Calculated properties

Ir(111), with a quarter layer of O in fcc hollows (2×2), surface Ir atom (bonded to 9 Ir, and to Br of the adsorbate; 1.2 Å below the adsorbate-free surface's top heavy atom; one of 2 alike) beside reacted Br2 (split into 2 × Br (on Ir)), coverage 0.98 per nm² by PBEsol ΔSCF on r2SCAN+rVV10 geometries (remark: other products may be lower) -> core-level Ir 4f7/2 binding energy (from the Fermi level, calibrated to one measured line) 60.55 eV, core-level Ir 4f7/2 binding-energy shift (relative to the substrate's own line) -0.26 eV